First-principles data

compound; case; method; remark; minimum hopping barrier among orientations at ε_biaxial = -2% in the (001) plane [eV]
cubic diamond (C); diffusion of interstitial Cl, path: the lowest for long-range travel, charge +1; DFT-r2SCAN; "it may have changed its form; this method missed its lab check"; 0.147